Calculated properties

formula & symmetry & system & theory & remark & potential of zero charge in r2SCAN [V] & double layer's capacitance in r2SCAN [μF/cm²] \\
\hline
PtAu2Sn4 & C2/m & - & r2SCAN meta-GGA & on (20−1) & -0.35 & 15.7 \\
ZnSnBiSb & R3m & face: (0 0 1) & r2SCAN meta-GGA & on (0001) & -0.60 & 12.4 \\
BiIn3Se2 & I4/mmm & face: (1 1 0) & r2SCAN meta-GGA & on (110) & -0.55 & 12.5 \\
Pd7Au4Cd & P-1 & - & r2SCAN meta-GGA & on (001) & 0.57 & 13.9 \\